DFT results

- In$_{2}$GeTe (I-42d): r2SCAN+rVV10 cell volume per atom 32 A^3/atom
- Tl2PdSe2 (Pbam): r2SCAN+rVV10 DOS(E$_{F}$) 0.079 per eV per atom
- Co$_{2}$Fe$_{2}$Y (I4/mmm): DFT-r2SCAN ⟨q$_{Bader}$⟩(Y) 1.70 e, ⟨q$_{Bader}$⟩(Fe) -0.02 e, ⟨q$_{Bader}$⟩(Co) -0.83 e
- RhVO$_{4}$ (rhodium orthovanadate) (I4$_{1}$md): DFT-r2SCAN electron effective mass for density of states calculations 2.6 mₑ, CB effective density of states at room temperature 1.1e+20 cm⁻³, ΔE to next CB 0.10 eV, effective hole mass 1.2 mₑ, m$_{h}$* (DOS) 1.9 mₑ, N$_{v}$ at room temperature 6.5e+19 cm⁻³